Ga2Se5 [I4/m] / rSCAN / conduction-band effective mass 0.25 m_e
MgCd2SSe2 [Cmc21] / SOGGA11 / conduction-band effective mass 0.22 m_e
RbAuSeS [Pmc21] / DFT (PBEsol) / conduction-band effective mass 0.62 m_e
Li3Ag2AuF6 [C2/m] / DFT (PBEsol) / conduction-band effective mass 1.15 m_e
Mg2Ag2Ga2Se3S3 [P1] / optPBE-vdW / conduction-band effective mass 0.14 m_e
Sr3CaS4 [Pm-3m] / rSCAN / conduction-band effective mass 0.42 m_e
BaMg3O4 [Cmmm] / mBJ / conduction-band effective mass 0.39 m_e
NaZnSb [P-6m2] / r2SCAN meta-GGA / conduction-band effective mass 0.37 m_e
MgHgS2 [R-3m] / r2SCAN meta-GGA / conduction-band effective mass 0.29 m_e
Mg2TiSnO6 [R3] / r2SCAN meta-GGA (remark: doubtful) / conduction-band effective mass 1.19 m_e
CsRb2BiF6 [R3] / r2SCAN meta-GGA / conduction-band effective mass 1.70 m_e
CsRbCaCl4 [I4mm] / TASK (remark: doubtful) / conduction-band effective mass 0.89 m_e
CsYTe2 [P-3m1] / r2SCAN meta-GGA / conduction-band effective mass 0.50 m_e
Ba4ZnO5 [I4] / DFT-LDA / conduction-band effective mass 0.38 m_e
Zr2N2O [I4/mmm] / WC (remark: doubtful) / conduction-band effective mass 0.32 m_e
Sc3In2N5 [R-3m] / BLYP / conduction-band effective mass 0.63 m_e
Hg2SnSiP4 [I-4] / r2SCAN meta-GGA / conduction-band effective mass 0.07 m_e
KCaYF6 [P-6] / DFT (PBEsol) / conduction-band effective mass 0.68 m_e
Sr2PdSe [R-3m] / DFT (PBEsol) / conduction-band effective mass 0.16 m_e
CaZnOSe [P63mc] / TM / conduction-band effective mass 0.22 m_e
PbGe2Br6 [C2/m] / DFT-LDA (remark: doubtful: it relaxed to a cell whose proportions differ from the given one's by over 8%) / conduction-band effective mass 0.45 m_e
MgTlBi [F-43m] / HSE06 hybrid DFT / conduction-band effective mass 0.17 m_e
ZrTiSe3S3 [Pm] / HSE06+D3(BJ) / conduction-band effective mass 0.36 m_e
Zn2In3AlO8 [R-3m] / DFT (PBEsol) / conduction-band effective mass 0.21 m_e